Calculated properties

YWN3(001) surface (space group C2/c), 5.8 Å thick film by HSE => calculated band gap 2.7 eV